Simulation summary

When cubic Laves phase LaAl2 (space group Fd-3m) is calculated with SCAN, the elastic constant C33 is 146 GPa, the elastic constant C44 is 40.6 GPa and the elastic constant C66 is 40.6 GPa.

We ran vdW-DF-cx on half-Heusler CoHfSb and found that its elastic constant C33 is 299 GPa, its elastic constant C44 is 77.6 GPa and its elastic constant C66 is 77.6 GPa.

We ran r2SCAN on h-lutetium manganite (space group No. 185) and found that its elastic constant C33 is 363 GPa, its elastic constant C44 is 105 GPa and its elastic constant C66 is 57.9 GPa.

We ran BLYP on samarium monoaluminate perovskite and found that its elastic constant C33 is 347 GPa, its elastic constant C44 is 130 GPa and its elastic constant C66 is 140 GPa.